Computed values

compound; symmetry; case; functional; remark; result
amorphous Ga-Zn oxide (Ga:Zn = 1:2); -; "O atom (bonded to 1 Ga and 3 Zn; 3.59 Å from the defect) at an O vacancy holding two H (charge +2; as one H on metal and a hydroxyl; the missing O was bonded to 1 Ga and 3 Zn; nearest metals Ga at 1.9 Å, Zn at 1.9 Å, Zn at 2.1 Å, Zn at 2.8 Å and Zn at 3.3 Å)"; r2SCAN; "not checked against measurements; a learned potential made the glass; without the cell's charged background, about 0.2 eV higher per unit of positive charge; with the core hole its sign may differ"; "initial-state O 1s binding-energy shift (relative to its element's mean in the defect-free film) 0.13 eV; initial-state O 1s binding-energy shift (relative to the same atom without the defect) -0.11 eV"
gas-phase dissociation pyrrolidine⁺ → NC4H8⁺ (rearranged) + H; -; -; ωB97M-V//ωB97X-D3(BJ); not checked against measurements; dissociation energy at 0 K 1.16 eV
gas-phase reaction Ru(C2H5)Cp(CO)2 + SiH(OSiH3)3 → Ru(Si(OSiH3)3)Cp(CO)2 + C2H6; -; "second reactant: a molecular model of a hydride; surface modeled: silica"; ωB97X-D3(BJ); -; "Ru-Si distance (new bond in the first product) 2.31 Å; Ru-Si Mayer bond order (new bond in the first product) 0.93; Hirshfeld charge on the Ru in the first product 0.26 e; H-C distance (new bond in the second product) 1.10 Å; H-C Mayer bond order (new bond in the second product) 0.98"
Si2H6 adsorbed on Ni-terminated δ-Ni2Si(100) (axes b < a < c); -; -; r2SCAN+rVV10//rev-vdW-DF2; the same calculation in rev-vdW-DF2 missed its lab check on binding energies; "harmonic free energy of adsorption at 10 Pa (200 °C) -2.16 eV; harmonic free energy of adsorption at 10 Pa (300 °C) -1.88 eV; harmonic free energy of adsorption at 10 Pa (400 °C) -1.60 eV"
NbN; P-6m2; dissolved Co, rich limits set by the pure elements or spontaneous vacancies, ignoring other compounds; optB86b-vdW on r2SCAN geometries; "the same calculation in r2SCAN missed its lab check; this route is in doubt"; "equilibrium activation energy of diffusion by N vacancies, from its most stable site (Nb-rich) 4.98 eV; equilibrium activation energy of diffusion by N vacancies, from its most stable site (N-rich) 12.99 eV"
HfSiO4; I41/amd; interstitial Cl; r2SCAN; "the guest may have taken a host atom's site; this charge state isn't settled"; Bader charge of the Cl atom (defect charge -3) -0.67 e
the gas-phase dissociation AlMe2(CF3)⁺ → AlMe(CF3)⁺ (rearranged) + CH3; -; -; ωB97M-V//ωB97X-D3(BJ); not checked against measurements; dissociation energy at 0 K -0.03 eV
bare Mo(110); -; "surface Mo atom (bonded to 10 Mo, and to I of the adsorbate; level with the adsorbate-free surface's top heavy atom; one of 3 alike) beside reacted HI (split into I (on Mo) and H (on Mo)), coverage 0.89 per nm²"; r2SCAN on r2SCAN+rVV10 geometries; other products may be lower; "Bader charge of Mo (ground state) 0.05 e; Bader charge of Mo (with the core hole, counting its charge) -0.38 e"